First-principles data

Calculations on Cs2SCl2Br4 in I4/mmm with TASK yield a me* of 0.85 mₑ.